DFT results

According to PBEsol ΔSCF on r2SCAN+rVV10 geometries, a Ga atom (in C2H6GaO; bonded to O and C, and to 2 O of the surface) of the adsorbed product of the step O-GaEt2* + H2O → O-GaEt(OH)* + C2H6 (earlier: GaEt3 binds at O-H and loses Et as C2H6) on rutile SnO2(110) bearing terminal and bridging OH at 4.7 and 4.7 nm⁻² respectively (coverage 0.78 per nm²) (remark: not checked against measurements; the product may have lower forms) has a Ga 2p3/2 chemical shift relative to Ga bonded to 3 C in gaseous triethylgallium of -0.17 eV.
According to HSE06 ΔSCF on r2SCAN+rVV10 geometries, a surface Ga atom (bonded to 4 O, and to N of the adsorbate; 1.0 Å below the adsorbate-free surface's top heavy atom) beside the adsorbed product of the step O-Hf(NMe2)3* + H2O → O-Hf(NMe2)2(OH)* + HNMe2 (earlier: Hf(NMe2)4 binds at O-H and loses NMe2 as HNMe2) on amorphous InGaZnO4 with 6.9 OH per nm² (coverage 0.86 per nm²) (remark: its lab check passed, but had no case like this; one small patch, and a learned potential made the glass; the surface is metastable, as it has a lower form; the product may have lower forms) has a Ga 2p3/2 chemical shift referenced to the substrate's own Ga 2p3/2 line of 0.12 eV.
At the r2SCAN ΔSCF on r2SCAN+rVV10 geometries level, a surface Ga atom (bonded to 5 O, and to Cl of the adsorbate; 1.8 Å below the adsorbate-free surface's top heavy atom) beside the adsorbed product of the step O-H* + AlCl3 → O-AlCl2* + HCl on hydroxyl-terminated beta-Ga2O3 (010) surface carrying 5.8 OH/nm² at terminal sites and 5.8 OH/nm² at bridging sites (coverage 0.73 per nm²) (remark: its lab check passed, but had no case like this; the product may have lower forms) shows a Ga 2p3/2 chemical shift referenced to the substrate's own Ga 2p3/2 line of 0.07 eV, an initial-state term of ΔEB(Ga 2p3/2) relative to the substrate line of -0.03 eV and a final-state component of the Ga 2p3/2 CLS (referenced to the substrate line) of 0.10 eV.
At the PBEsol ΔSCF on r2SCAN+rVV10 geometries level, a surface Ga atom (bonded to 3 N, and to Cl of the adsorbate; 0.1 Å below the adsorbate-free surface's top heavy atom; one of 2 alike) beside intact adsorbed HfCl4 on bare (10-10) face of GaN (coverage 1.01 per nm²) (remark: its lab check passed, but had no case like this) shows a Ga 2p3/2 chemical shift referenced to the substrate's own Ga 2p3/2 line of 0.93 eV.
At the PBEsol ΔSCF on r2SCAN+rVV10 geometries level, a Ga atom (in C2H6Ga; bonded to 2 C, and to Si of the surface) of reacted GaMe3 (split into C2H6Ga (on Si) and CH3 (on Si)) on bare Si(111), with adatoms and rest atoms (2×2) (coverage 0.65 per nm²) (remark: not checked against measurements; the real surface's full reconstruction is left out; other products may be lower) shows a Ga 2p3/2 binding energy shift relative to Ga bonded to 3 C in gas-phase trimethylgallium of -1.19 eV.
At the PBEsol ΔSCF on r2SCAN+rVV10 geometries level, a Ga atom (bonded to 3 C, and to O of the surface) of intact adsorbed GaMe3 on OH/H-terminated AlN(10-10) (one OH on each top-layer Al, one H on each top-layer N) (coverage 1.08 per nm²) (remark: not checked against measurements; the surface is metastable, as it has a lower form) shows a Ga 2p3/2 binding energy shift relative to Ga bonded to 3 C in gas-phase trimethylgallium of -2.21 eV.
At the HSE06 ΔSCF on r2SCAN+rVV10 geometries level, a surface Ga atom (bonded to 3 As, and to As of the adsorbate; 0.5 Å below the adsorbate-free surface's top heavy atom) beside intact adsorbed AsH3 on bare (110) face of GaAs (coverage 0.74 per nm²) (remark: its lab check passed, but had no case like this) shows a Ga 2p3/2 chemical shift referenced to the substrate's own Ga 2p3/2 line of 0.17 eV.